According to r²SCAN on HSE06 geometries, v_Si in Si (charge +1, spin 1/2, about D2d symmetry, nucleus: Si with 4 Si at 2.35 to 2.37 Å, 5.96 Å from the atom with the most spin, mean of 8 alike) (remark: the ground state is unsure; may not be the lowest state of this charge; not fully relaxed; not the lowest state that a search found; rough, as it's sensitive to the k-mesh; the isotropic part lacks core polarization) has a Fermi-contact hyperfine coupling a for silicon-29 of -4.54 MHz and an axial spin-dipolar term b of the ²⁹Si A-tensor (A∥ = a_iso + 2b) of -1.05 MHz.